DFT results

HSE06 with spin-orbit coupling run on chalcopyrite BeSiAs2 in I-42d finished: excess of the least direct gap over the band gap by HSE06 with spin-orbit coupling = 0.01 eV, narrowing of HSE06's band gap by spin-orbit coupling = 0.11 eV
HSE06 with spin-orbit coupling run on rhombohedral BiCuP2Se6 in #148 finished: excess of the least direct gap over the band gap by HSE06 with spin-orbit coupling = 0.19 eV, narrowing of HSE06's band gap by spin-orbit coupling = 0.32 eV